DFT results

Formula	Space group	System	Method	Result
PbCdO3	R-3	N dopant on an O site, on 1 of 18 sublattice sites	HSE12	theoretical max. energy gap near EF 1.228 eV; theoretical ε(lowest unoccupied) − ε(highest occupied) 1.228 eV; total spin moment ms of the cell 1 μ_B; maximum local spin moment 0.812 μ_B
AlPt3	I4/mcm	Bi dopant on an Al site, on 1 of 8 sublattice sites	r2SCAN+SOC	density of states within about 0.4 eV of the Fermi energy 0.488 states/eV per atom